Crystal & System & Theory & Remark & Highest harmonic vibrational frequency of H [1/cm] & QTAIM charge of H [e] \\
\hline
interstitial H in amorphous In-Ga-Zn oxide (In:Ga:Zn = 4:2:3) & charge -1, with H bonded to Zn at 1.58 Å, In at 2.01 Å, and 2.60 Å from the nearest O & r2SCAN & a learned potential made the glass; this method's wavenumbers just missed their lab check & 1748 & -0.42 \\
interstitial H in amorphous In-Ga oxide (In:Ga = 3:1) & charge -1, with H bonded to In at 1.81 Å, In at 2.35 Å, and 2.60 Å from the nearest O & r2SCAN & a learned potential made the glass; this method's wavenumbers just missed their lab check & 1479 & -0.43 \\
interstitial H in non-crystalline In-Ga oxide of metal ratio In:Ga = 1:2 & q = -1, d(H–Ga) = 1.80 Å, d(H–In) = 1.96, 2.10 Å, nearest H···O = 2.40 Å & r2SCAN & a learned potential made the glass; this method's wavenumbers just missed their lab check & 1430 & -0.49 \\
one hydrogen atom at an oxygen vacancy site in a-InGaZnO$_4$ (cooling rate of 3 K/ps) & charge state -1, H bonded to two In atoms (1.77 and 2.44 Å), closest O 2.47 Å away from H & r2SCAN & a learned potential made the glass; this method's wavenumbers just missed their lab check & 1593 & -0.42 \\
O vacancy occupied by a single H atom in amorphous In-Ga-Zn-O (In:Ga:Zn = 1:3:6) & charge state +1, H bonded to two Zn atoms (1.58 and 1.75 Å), closest O 2.57 Å away from H & r2SCAN & a learned potential made the glass; this method's wavenumbers just missed their lab check & 1744 & -0.41 \\
H interstitial in amorphous In-Ga-Zn-O (In:Ga:Zn = 3:1:1) & charge: -1, H–In bond: 1.79 Å, H–Ga bond: 1.84 Å, nearest O to H: 2.37 Å & r2SCAN & a learned potential made the glass; this method's wavenumbers just missed their lab check & 1593 & -0.41 \\
H interstitial in amorphous In-Ga-Zn-O (In:Ga:Zn = 2:1:1) & charge: -1, H–Zn bond: 1.64 Å, H–In bond: 1.83 Å, nearest O to H: 2.67 Å & r2SCAN & a learned potential made the glass; this method's wavenumbers just missed their lab check & 1794 & -0.43 \\
an O vacancy holding one H in amorphous In-Ga-Zn oxide (In:Ga:Zn = 1:1:2) & charge -1, with H bonded to Zn at 1.64 Å, Zn at 1.79 Å, and 2.58 Å from the nearest O & r2SCAN & a learned potential made the glass; this method's wavenumbers just missed their lab check & 1506 & -0.44 \\
interstitial H in non-crystalline In-Zn oxide of metal ratio In:Zn = 1:5 & charge state -1, H bonded to two Zn atoms (1.58 and 1.90 Å), closest O 2.49 Å away from H & r2SCAN & a learned potential made the glass; this method's wavenumbers just missed their lab check & 1729 & -0.44 \\
O vacancy occupied by a single H atom in amorphous In-Ga-Zn-O (In:Ga:Zn = 1:2:1) & charge: +1, H–Ga bond: 1.66 Å, H–Zn bond: 1.78 Å, nearest O to H: 2.89 Å & r2SCAN & a learned potential made the glass; this method's wavenumbers just missed their lab check & 1550 & -0.45 \\
H_O in a-InZnO (In:Zn = 1:3) & net charge -1, bond lengths: H-Zn 1.59/1.68 Å, H-In 2.40 Å, closest H-O contact: 2.49 Å & r2SCAN & a learned potential made the glass; this method's wavenumbers just missed their lab check & 1955 & -0.48 \\
H interstitial in amorphous In-Ga-Zn-O (In:Ga:Zn = 2:1:2) & charge: -1, H–Zn bond: 1.63 Å, H–In bond: 1.89 Å, nearest O to H: 2.81 Å & r2SCAN & a learned potential made the glass; this method's wavenumbers just missed their lab check & 1648 & -0.42 \\